DFT results

When YScIn$_{2}$N$_{4}$ (P4/mmm, no. 123) (+3.6% biaxial strain parallel to (001), zero out-of-plane strain) is calculated with GGA-PBEsol (remark: without LO-TO splitting), the top zone-centre optical mode is 486 cm^-1.

We ran GGA-PBEsol on BeCu$_{2}$SnTe$_{4}$ (I$\bar{4}$, no. 82) (-2.4% axial strain in the [100] direction) (remark: without LO-TO splitting) and found that its top zone-centre optical mode is 443 cm^-1.

We ran HSE03 on Mo2Zn (P-3m1) (remark: without LO-TO splitting) and found that its top zone-centre optical mode is 235 cm^-1.

We ran r2SCAN+rVV10 on Sn3Te4 (R-3m) (remark: without LO-TO splitting) and found that its top zone-centre optical mode is 166 cm^-1.

When Cu$_{2}$HgSiSTe$_{2}$Se (Cm, no. 8) is calculated with GGA-PBEsol (remark: without LO-TO splitting), the top zone-centre optical mode is 440 cm^-1.

When molybdenum dinitride (P$\bar{6}$m2, no. 187) (under 5 GPa) is calculated with r²SCAN (remark: without LO-TO splitting), the top zone-centre optical mode is 1114 cm^-1.

We ran r2SCAN+D3(BJ)-ATM on LaNaOSe (P4/nmm) (remark: without LO-TO splitting) and found that its top zone-centre optical mode is 462 cm^-1.

We ran HISS on MgZrIrCu (F$\bar{4}$3m, no. 216) (remark: without LO-TO splitting) and found that its top zone-centre optical mode is 293 cm^-1.

We ran GGA-PBEsol on Pb$_{2}$HfSe$_{4}$ (I4/mmm, no. 139) (remark: without LO-TO splitting) and found that its top zone-centre optical mode is 252 cm^-1.

When ordered HgS$_{0.625}$Te$_{0.375}$ (P3m1, no. 156) is calculated with Stillinger-Weber (force field) (remark: without LO-TO splitting), the top zone-centre optical mode is 338 cm^-1.

We ran PET-OMat-S (machine-learned potential) on TiSi3C4 (R3m) (remark: without LO-TO splitting) and found that its top zone-centre optical mode is 837 cm^-1.

When rubidium bisulfide (R3m, no. 160) (under 3 GPa) is calculated with GGA-PBEsol (remark: without LO-TO splitting), the top zone-centre optical mode is 2584 cm^-1.

When TiMoSi$_{2}$C$_{4}$ (P3m1, no. 156) (under 4 GPa) is calculated with r²SCAN (remark: without LO-TO splitting), the top zone-centre optical mode is 794 cm^-1.

We ran GGA-PBEsol on YTlSe$_{2}$ (P6$_{3}$/mmc, no. 194) (remark: without LO-TO splitting) and found that its top zone-centre optical mode is 225 cm^-1.

We ran r²SCAN on Mn2AlB2 MAB phase (Cmmm) (remark: without LO-TO splitting) and found that its top zone-centre optical mode is 920 cm^-1.

When RuB2 (Pmmn) (+0.5% biaxial strain in the (100) plane) is calculated with GGA-PBEsol (remark: without LO-TO splitting), the top zone-centre optical mode is 832 cm^-1.

We ran rev-vdW-DF2 on SnTiSe$_{2}$Te$_{2}$ (P3m1, no. 156) (remark: without LO-TO splitting) and found that its top zone-centre optical mode is 257 cm^-1.

When Co$_{2}$AuSn$_{2}$ (P3m1, no. 156) (under 3 GPa) is calculated with PET-OMat-S (machine-learned potential) (remark: without LO-TO splitting), the top zone-centre optical mode is 250 cm^-1.

We ran MACE-MPA-0 (machine-learned potential) on ordered Cd$_{0.375}$Hg$_{0.625}$S$_{0.75}$Se$_{0.25}$ (P3m1, no. 156) (remark: without LO-TO splitting) and found that its top zone-centre optical mode is 266 cm^-1.

When YSbOS$_{2}$ (P4/nmm, no. 129) (lattice fixed to that of BiSbOS$_{2}$) is calculated with r2SCAN+D3(BJ) (remark: without LO-TO splitting), the top zone-centre optical mode is 537 cm^-1.

When B2 RuAl (Pm-3m) (+4.5% shear strain between [001] and [110]) is calculated with DFT-LDA (remark: without LO-TO splitting), the top zone-centre optical mode is 360 cm^-1.

When As$_{3}$Se$_{2}$ (R$\bar{3}$m, no. 166) is calculated with GGA-PBEsol (remark: without LO-TO splitting), the top zone-centre optical mode is 259 cm^-1.

We ran r²SCAN on RbHgScF6 (P312) (-1.2% uniaxial strain along [11-20]) (remark: without LO-TO splitting) and found that its top zone-centre optical mode is 479 cm^-1.

We ran GGA-PBEsol on CoPt2Si6 (P-3m1) (remark: without LO-TO splitting) and found that its top zone-centre optical mode is 398 cm^-1.

We ran GGA-PBEsol on RbMgAuS$_{2}$ (Cmme, no. 67) (remark: without LO-TO splitting) and found that its top zone-centre optical mode is 370 cm^-1.

We ran HSE on molybdenum monocarbide (Cmcm, no. 63) (under 8 GPa) (remark: without LO-TO splitting) and found that its top zone-centre optical mode is 583 cm^-1.

We ran r²SCAN on NaAgCdGeSe$_{4}$ (I$\bar{4}$, no. 82) ([100] axis strained by +1%, remaining dimensions unchanged) (remark: without LO-TO splitting) and found that its top zone-centre optical mode is 271 cm^-1.

When beta-niobium hemicarbide is calculated with GGA-PBEsol (remark: without LO-TO splitting), the top zone-centre optical mode is 663 cm^-1.

We ran GGA-PBEsol on ScHfAu$_{2}$ (Fm$\bar{3}$m, no. 225) (remark: without LO-TO splitting) and found that its top zone-centre optical mode is 199 cm^-1.

We ran GGA-PBEsol on ordered Mg$_{0.2}$Cd$_{0.4}$Hg$_{0.4}$Te (R3m, no. 160) (+2% biaxial strain parallel to (0001), zero out-of-plane strain) (remark: without LO-TO splitting) and found that its top zone-centre optical mode is 242 cm^-1.

We ran EAM (force field) on CoCuPd$_{8}$ (Cmmm, no. 65) (remark: without LO-TO splitting) and found that its top zone-centre optical mode is 232 cm^-1.

We ran r²SCAN on MgHg2Te3 (Cmc21) (remark: without LO-TO splitting) and found that its top zone-centre optical mode is 248 cm^-1.